With PET-OMAD-S (machine-learned potential), we obtain for TiRuCN (space group R-3m) a ΔHf of -0.38 eV/atom.